Calculations on the reaction H* + H* → H2(g) (recombinative desorption) at two neighbouring rebonded atoms at a step's foot (Si-H and Si-H) on otherwise Cl-saturated Si(001)(2×1) containing rebonded SB steps (slab model with a 4.73 nm² lateral cell) with RPBE//r²SCAN+rVV10 (remark: not checked against measurements) yield a reaction energy with products at infinite separation of 2.12 eV, a ΔE_rxn (adsorbed products, before desorption) of 2.13 eV and a ΔE_des of the gaseous product of -0.01 eV.